Calculated properties

AuCuSn2 (space group P-31m) / LAK (remark: doubtful: it includes the strain energy of another functional's geometry) / energy of formation 0.11 eV per atom
CsCl-type RuTi, +3% uniaxial strain along [001] / DFT-PBE / density of states within about 0.2 eV of the Fermi level 0.276 states/eV per atom / mean Fermi velocity 6.150 10⁵ m/s / uniaxial stress, positive in tension 9.286 GPa
HfCr intermetallic (space group P-6m2, No. 187) / PW91 / net moment 1.10 μB per atom
Zr2NiAuIn (space group Cmmm) / revPBE (remark: without LO-TO splitting) / top optical phonon 255 cm⁻¹
Fe3Ge (iron germanide) (space group Pm-3m, No. 221) / DFT-PBE / density 8.287 g/cm³ / mean distance to the nearest neighbour 2.572 Å / lattice constant a 3.637 Å / mean distance from the Fe site to its 12 nearest neighbours 2.572 Å [lab value: a = 3.66 Å (cubic L1_2 (ε1))]
rocksalt LiCl (space group Fm-3m, No. 225) / DFT-PBEsol / density 2.169 g/cm³ / mean distance to the nearest neighbour 2.532 Å / lattice constant a 5.064 Å / mean distance from the Cl site to its 6 nearest neighbours 2.532 Å [lab value: density 2.068 g/cm³ (rock salt, 295 K, X-ray density), a = 5.144 Å (NaCl structure)]
Al4TeSe2S (space group P3m1) / PBE+D3(BJ) / calculated smallest direct gap 1.329 eV
W3MoSe4Te4 (space group Pmm2), +3% biaxial strain in the (010) plane / PBE+D3(BJ) / longest distance from Mo to its first shell of neighbours 2.739 Å / strain normal to the (010) plane -1.383 %
chalcopyrite AgGaS2 (space group I-42d), +3% biaxial strain in the (001) plane / DFT-PBE / energy relative to the unstrained cell 6.930 meV/atom / mean in-plane stress, positive in tension 1.667 GPa
Se (space group P3121, No. 152), +3% biaxial strain in the (0001) plane / r2SCAN+rVV10 / hole mass (harmonic mean over directions) 0.430 m_e / energy relative to the unstrained cell 2.514 meV/atom / mean in-plane stress, positive in tension 0.537 GPa [lab value: unstrained Se (trigonal, P3121): hole mass 1.4 m_e (density-of-states)]
Ge2HfZrO6 (space group P4mm, No. 99) / DFT-r2SCAN / hole mass (harmonic mean over directions) 0.747 m_e
Ge3Si2C (space group Cm), +3% shear strain between [001] and [010] / DFT-PBEsol / mean distance to the nearest neighbour 2.118 Å / shortest distance from C to its first shell of neighbours 1.886 Å / longest distance from C to its first shell of neighbours 2.120 Å
NiAlF5 (nickel aluminum fluoride) (space group C2/m, No. 12), +0.8% biaxial strain in the (001) plane / PBEsol+U / largest spin moment on one atom 1.811 μB / energy relative to the unstrained cell 1.288 meV/atom / mean in-plane stress, positive in tension 2.213 GPa
Al2Cu intermetallic (space group P-3m1, No. 164), -2% biaxial strain in the (0001) plane / EAM (force field) / lowest optical phonon at the zone centre (negative if imaginary) 131.8 cm⁻¹
ordered Mg0.25Zn0.75O (space group Cm, No. 8), +3.6% shear strain between [010] and [100] / DFT-r2SCAN / energy relative to the unstrained cell 2.021 meV/atom / shear stress 1.544 GPa
Mn2PBr (space group R3m) / DFT-PBEsol (remark: doubtful: it includes the strain energy of another functional's geometry) / energy of formation -0.07 eV per atom